clean Ru(0001), F atom (bonded to Si; one of 2 alike) of intact adsorbed SiF2, at a coverage of 0.99/nm² by PBEsol ΔSCF on r2SCAN+rVV10 geometries (remark: its lab check passed, but had no case like this) → binding energy of the F 1s photoemission line (zero at the Fermi level, calibrated using one measured line) 685.10 eV
α-cristobalite SiO2(101) with 4.9 Si-CH3 per nm², F atom (bonded to Si of the surface) of reacted XeF2 (split into CH3FXe (with CH3 from the slab, with no bond to the surface) and F (on Si)), coverage 0.61 per nm² by r2SCAN ΔSCF on r2SCAN+rVV10 geometries (remark: its lab check passed, but had no case like this; other products may be lower) → BE(F 1s) relative to E_vac of the surface prior to adsorption (single-line experimental calibration) 691.70 eV
amorphous HfO2 with 6.7 OH per nm², F atom (bonded to 2 Hf of the surface) of reacted XeF2 (split into Xe (with no bond to the surface) and 2 × F (on Hf)), coverage 0.84 per nm² by PBEsol ΔSCF on r2SCAN+rVV10 geometries (remark: its lab check passed, but had no case like this; one small patch, and a learned potential made the glass; other products may be lower) → BE(F 1s) relative to E_vac of the surface prior to adsorption (single-line experimental calibration) 688.93 eV
amorphous InGaZnO4 with 6.9 OH groups/nm², F atom (bonded to In of the surface; F-surface In 2.15 Å) of reacted ClF3 (split into ClF2O (with O from the slab, on In) and F (on In)), at a coverage of 0.86/nm² by PBEsol ΔSCF on r2SCAN+rVV10 geometries (remark: its lab check passed, but had no case like this; one small patch, and a learned potential made the glass; the surface is metastable, as it has a lower form; other products may be lower) → BE(F 1s) relative to E_vac of the surface prior to adsorption (single-line experimental calibration) 688.27 eV
non-crystalline Si3N4 functionalized with NH2 at 4.3 groups/nm² and NH at 4.3 groups/nm², F atom (in C4F5; bonded to C; F-C 1.31 Å; one of 2 alike) of reacted hexafluorobutadiene (split into C4F5 (on N) and F (on Si)), at a coverage of 0.86/nm² by HSE06 ΔSCF on r2SCAN+rVV10 geometries (remark: its lab check passed, but had no case like this; one small patch, and a learned potential made the glass; the surface is metastable, as it has a lower form; other products may be lower) → BE(F 1s) relative to E_vac of the surface prior to adsorption (single-line experimental calibration) 692.54 eV
clean W(110), F atom (bonded to Si, and to W of the surface; F-Si 1.84 Å, F-surface W 2.12 Å; one of 2 alike) of intact adsorbed SiF4, at a coverage of 0.88/nm² by RPBE ΔSCF on r2SCAN+rVV10 geometries (remark: its lab check passed, but had no case like this; partly dissociated, with a bond stretched by over 18%; at best metastable, as a reacted form is lower) → binding energy of the F 1s photoemission line (zero at the Fermi level, calibrated using one measured line) 684.73 eV
bare C54-TiSi2(001), F atom (bonded to Ti of the surface; one of 2 alike) of reacted XeF2 (split into Xe (on Ti) and 2 × F (on Ti)), coverage 0.64 per nm² by RPBE ΔSCF on r2SCAN+rVV10 geometries (remark: its lab check passed, but had no case like this; the thin slab distorts; the surface is metastable, as it has a lower form; other products may be lower) → binding energy of the F 1s photoemission line (zero at the Fermi level, calibrated using one measured line) 683.74 eV
hydroxylated α-Al2O3(0001) (15.3 bridging OH/nm²), F atom (bonded to Zr) of intact adsorbed ZrF4, at a coverage of 0.73/nm² by HSE06 ΔSCF on r2SCAN+rVV10 geometries (remark: its lab check passed, but had no case like this) → BE(F 1s) relative to E_vac of the surface prior to adsorption (single-line experimental calibration) 687.58 eV
gaseous molybdenum hexafluoride (MoF6), F atom (bonded to Mo; one of 6 alike), isolated molecule by r2SCAN ΔSCF on r2SCAN+rVV10 geometries (remark: its lab check passed, but lacked some of these elements) → F 1s binding energy (referenced to the vacuum level, calibrated to one measured line) 693.14 eV, F 1s core-level shift (CLS) from the line of F bound to H in gas-phase HF -1.17 eV, initial-state contribution to the fluorine 1s chemical shift from fluorine bonded to hydrogen in HF vapour 1.64 eV, final-state term of ΔBE(F 1s) vs. gas-phase HF (reference F bonded to H) -2.81 eV
clean Mo(110), F atom (bonded to 3 Mo of the surface; one of 2 alike) of reacted MoF6 (split into F4Mo (on Mo) and 2 × F (on Mo)), at a coverage of 0.89/nm² by PBEsol ΔSCF on r2SCAN+rVV10 geometries (remark: its lab check passed, but had no case like this; other products may be lower) → binding energy of the F 1s photoemission line (zero at the Fermi level, calibrated using one measured line) 684.73 eV
bare TiN(100), F atom (bonded to C; one of 6 alike) of intact adsorbed hexafluoroacetylacetone (enol), coverage 0.86 per nm² by PBEsol ΔSCF on r2SCAN+rVV10 geometries (remark: its lab check passed, but had no case like this; at best metastable, as a reacted form is lower) → binding energy of the F 1s photoemission line (zero at the Fermi level, calibrated using one measured line) 687.92 eV
Si(111), with one F on each top Si atom, surface F atom (bonded to Hf of the adsorbate; 0.1 Å above the adsorbate-free surface's top heavy atom) beside reacted HfCl4 (split into Cl3FHf (with F from the slab, on F) and Cl (on Si)), coverage 0.87 per nm² by PBEsol ΔSCF on r2SCAN+rVV10 geometries (remark: its lab check passed, but had no case like this; an idealized termination; other products may be lower) → BE(F 1s) relative to E_vac of the surface prior to adsorption (single-line experimental calibration) 691.10 eV
AlN(0001) with a 3:4 ratio of adsorbed F to top-layer Al, surface F atom (bonded to 2 Al; 0.5 Å below the surface's top heavy atom; one of 6 alike) by HSE06 ΔSCF on r2SCAN+rVV10 geometries (remark: its lab check passed, but had no case like this; the slab has an unscreened polarization field) → F 1s binding energy (referenced to the vacuum level, calibrated to one measured line) 692.06 eV
clean Co(0001), F atom (in F5Mo; bonded to Mo, and to 2 Co of the surface; one of 2 alike) of the adsorbed product of the step MoF6 → MoF5* + F*, at a coverage of 1.19/nm² by PBEsol ΔSCF on r2SCAN+rVV10 geometries (remark: its lab check passed, but had no case like this; the product may have lower forms) → binding energy of the F 1s photoemission line (zero at the Fermi level, calibrated using one measured line) 683.82 eV
clean Rh(111), F atom (bonded to 2 Rh of the surface) of reacted NF3 (split into N (on Rh) and 3 × F (on Rh)), at a coverage of 1.01/nm² by r2SCAN ΔSCF on r2SCAN+rVV10 geometries (remark: its lab check passed, but had no case like this; other products may be lower) → binding energy of the F 1s photoemission line (zero at the Fermi level, calibrated using one measured line) 682.43 eV
amorphous HfO2 on an amorphous InGaZnO4 substrate, added F atom (bonded to 2 Hf at 2.04 to 2.11 Å with an angle of 131°; 2.4 Å into the amorphous HfO2 from the interface) at an O vacancy with added 2 F (charge 0; 0.8 Å into the amorphous HfO2 from the interface) in a stack by PBEsol ΔSCF on HSE06 geometries (remark: atoms' shifts narrowly missed their lab check; one small model of the interface; includes a wider rearrangement of the stack; atoms move off their sites) → binding energy (BE) of fluorine 1s electrons referred to the top of the valence band of amorphous InGaZnO4, calibrated using one measured line 683.02 eV
clean Ge(100)-p(2×2) with buckled dimers, F atom (bonded to Ge of the surface; one of 2 alike) of reacted F2 (split into 2 × F (on Ge)), at a coverage of 0.78/nm² by r2SCAN ΔSCF on r2SCAN+rVV10 geometries (remark: other products may be lower) → BE(F 1s) relative to E_vac of the surface prior to adsorption (single-line experimental calibration) 688.73 eV
amorphous SiO2 on an amorphous InGaZnO4 substrate, added F atom (bonded to 1 Si at 1.58 Å; 2.1 Å into the amorphous SiO2 from the interface) at an O vacancy with added F (charge +1; 2.1 Å into the amorphous SiO2 from the interface) in a stack by PBEsol ΔSCF on HSE06 geometries (remark: atoms' shifts narrowly missed their lab check; one small model of the interface; includes a wider rearrangement of the stack; atoms move off their sites) → binding energy (BE) of fluorine 1s electrons referred to the top of the valence band of amorphous InGaZnO4, calibrated using one measured line 685.11 eV
gaseous zirconium tetrafluoride (ZrF4), F atom (bonded to Zr; one of 4 alike), molecule in isolation by HSE06 ΔSCF on r2SCAN+rVV10 geometries (remark: its lab check passed, but lacked some of these elements) → F 1s binding energy (referenced to the vacuum level, calibrated to one measured line) 692.43 eV, F 1s core-level shift (CLS) from the line of F bound to H in gas-phase HF -1.88 eV
pristine MgO (100) facet, F atom (bonded to 5 Mg of the surface) of reacted CF2 (split into CO (with O from the slab, on Mg) and 2 × F (on Mg)), at a coverage of 0.71/nm² by HSE06 ΔSCF on r2SCAN+rVV10 geometries (remark: its lab check passed, but had no case like this; other products may be lower) → BE(F 1s) relative to E_vac of the surface prior to adsorption (single-line experimental calibration) 690.00 eV
(2×2) phase of fcc-site O on Ir(111) at 1/4 ML coverage, F atom (bonded to Ir of the surface) of intact adsorbed ClF3, at a coverage of 0.98/nm² by r2SCAN ΔSCF on r2SCAN+rVV10 geometries (remark: its lab check passed, but had no case like this; partly dissociated, with a bond stretched by over 18%; at best metastable, as a reacted form is lower) → binding energy of the F 1s photoemission line (zero at the Fermi level, calibrated using one measured line) 682.58 eV
uncovered, distorted (100) face of TaN in its cubic phase, F atom (bonded to Mo, and to Ta of the surface; one of 4 alike) of intact adsorbed MoF6, at a coverage of 0.65/nm² by PBEsol ΔSCF on r2SCAN+rVV10 geometries (remark: its lab check passed, but had no case like this; the thin slab distorts; the surface is metastable, as it has a lower form; the slab is probably too thin, so it may be 0.4 eV off; at best metastable, as a reacted form is lower) → binding energy of the F 1s photoemission line (zero at the Fermi level, calibrated using one measured line) 684.88 eV
bare NiSi(010), in the setting Pnma, whose b is the shortest axis, F atom (bonded to Si of the surface; one of 2 alike) of reacted octafluorocyclobutane (split into C4F6 (with no bond to the surface) and 2 × F (on Si)), coverage 0.89 per nm² by RPBE ΔSCF on r2SCAN+rVV10 geometries (remark: its lab check passed, but had no case like this; the thin slab distorts; the surface is metastable, as it has a lower form; other products may be lower) → binding energy of the F 1s photoemission line (zero at the Fermi level, calibrated using one measured line) 684.98 eV
bare NiAl(110), F atom (bonded to W, and to Al of the surface; F-W 2.18 Å, F-surface Al 1.80 Å; one of 2 alike) of intact adsorbed WF6, coverage 1.08 per nm² by PBEsol ΔSCF on r2SCAN+rVV10 geometries (remark: its lab check passed, but had no case like this; partly dissociated, with a bond stretched by over 18%; may be in another magnetic state; at best metastable, as a reacted form is lower) → binding energy of the F 1s photoemission line (zero at the Fermi level, calibrated using one measured line) 684.96 eV
GaN(0001) with a 3:4 ratio of adsorbed F to top-layer Ga, surface F atom (bonded to 2 Ga; 0.5 Å below the surface's top heavy atom; one of 6 alike) by PBEsol ΔSCF on r2SCAN+rVV10 geometries (remark: its lab check passed, but had no case like this; the slab has an unscreened polarization field) → F 1s binding energy (referenced to the vacuum level, calibrated to one measured line) 691.24 eV
clean CoSi2(111) with the surface stacking sequence Si/Co/Si, F atom (in CF; bonded to C) of reacted CF2 (split into CF (on Co and Si) and F (on Si)), at a coverage of 0.91/nm² by RPBE ΔSCF on r2SCAN+rVV10 geometries (remark: its lab check passed, but had no case like this; other products may be lower) → binding energy of the F 1s photoemission line (zero at the Fermi level, calibrated using one measured line) 684.71 eV
clean Cu(111), F atom (bonded to Ta; F-Ta 1.84 Å) of intact adsorbed TaF5, at a coverage of 1.14/nm² by RPBE ΔSCF on r2SCAN+rVV10 geometries (remark: its lab check passed, but had no case like this; a charge-transfer final state, so the main line may lie higher) → binding energy of the F 1s photoemission line (zero at the Fermi level, calibrated using one measured line) 685.61 eV
hydroxylated monoclinic ZrO2(-111), with 4.5 bridging OH per nm², F atom (in C5HF6O2; bonded to C; one of 6 alike) of reacted hexafluoroacetylacetone (enol) (split into C5HF6O2 (on Zr) and H (on O)), coverage 0.75 per nm² by HSE06 ΔSCF on r2SCAN+rVV10 geometries (remark: its lab check passed, but had no case like this; other products may be lower) → BE(F 1s) relative to E_vac of the surface prior to adsorption (single-line experimental calibration) 693.33 eV
clean β-Ga2O3(010) slab, F atom (in C5HF6O2; bonded to C; F-C 1.35 Å; one of 3 alike) of reacted hexafluoroacetylacetone (enol) (split into C5HF6O2 (on Ga and O) and H (on O)), at a coverage of 0.73/nm² by r2SCAN ΔSCF on r2SCAN+rVV10 geometries (remark: its lab check passed, but had no case like this; the surface is metastable, as it has a lower form; other products may be lower) → BE(F 1s) relative to E_vac of the surface prior to adsorption (single-line experimental calibration) 693.31 eV
Si0.5Ge0.5(100)-(2×1), with one H on each dimer atom, F atom (in C4F6; bonded to C; F-C 1.37 Å; one of 3 alike) of reacted hexafluorobutadiene (inserted into a surface Ge-Si bond), coverage 0.82 per nm² by HSE06 ΔSCF on r2SCAN+rVV10 geometries (remark: its lab check passed, but had no case like this; one random arrangement of the alloy; other products may be lower) → BE(F 1s) relative to E_vac of the surface prior to adsorption (single-line experimental calibration) 691.33 eV
4H-SiC(1-100) with an overlayer of SiO2, added F atom (bonded to 1 Si at 1.59 Å; 1.2 Å into the amorphous SiO2 from the interface) at a Si dangling bond (backed by three C) with added F (charge 0; 0.5 Å into the amorphous SiO2 from the interface) in a stack by HSE06 ΔSCF (remark: atoms' shifts narrowly missed their lab check; one small model of the interface) → F 1s BE (vs. 4H-SiC VBM, calibrated to one measured line) 684.08 eV
pristine InP (110) facet, F atom (bonded to P of the surface) of reacted XeF2 (split into Xe (with no bond to the surface), F (on P) and F (on In)), at a coverage of 0.68/nm² by HSE06 ΔSCF on r2SCAN+rVV10 geometries (remark: its lab check passed, but had no case like this; other products may be lower) → BE(F 1s) relative to E_vac of the surface prior to adsorption (single-line experimental calibration) 690.68 eV